Q: What does rev-vdW-DF2 give for SiI2 adsorbed on Ru/Si-terminated CsCl-type RuSi(110) (remark: some starts fell apart, so it may be short-lived)?
A: The shortest I–Ru bond length between adsorbate and surface is 2.77 angstrom, the shortest Si–Ru bond length between adsorbate and surface is 2.35 angstrom and the longest iodine-silicon bond length in the adsorbate is 2.91 angstrom.